Computed values

Compound  Space group  System  Method  Remark  Surface energy σ [J m⁻²]
Ca5 In4 Zn1  P4/mmm  (110) facet, 5.3 Å slab  GGA-PBEsol  doubtful: the cells may differ in a second way, such as a distortion that only some of them made, so their differences needn't come from the stated change  0.70